Within r2SCAN ΔSCF on r2SCAN+rVV10 geometries, a surface Hf atom (bonded to 3 O and 3 F, and to C of the adsorbate; 2.7 Å below the adsorbate-free surface's top heavy atom) beside intact adsorbed CO on amorphous HfO2 surface at a coverage of 6.7 F atoms per nm² (at a coverage of 0.84/nm²) (remark: its lab check passed, but had no case like this; one small patch, and a learned potential made the glass; the surface is metastable, as it has a lower form; less sure for a transition metal in a compound) is found to have a Hf 4f7/2 chemical shift referenced to the substrate's own Hf 4f7/2 line of 0.79 eV, a Hf 4f7/2 XPS shift due to initial-state effects, measured from the substrate's own peak of 0.58 eV and a final-state contribution to the Hf 4f7/2 core-level shift relative to the substrate peak of 0.21 eV.